First-principles data

* perovskite SrTiO₃ with 7 Ti replaced by Zr in a supercell of 8 formula units, one quasi-random cell, stress-free: HSE06 on r²SCAN+rVV10 geometries (remark: not checked against measurements) energy measured from the phase-separated perovskites 0.125 SrTiO₃ + 0.875 SrZrO₃ 43.3 meV per formula unit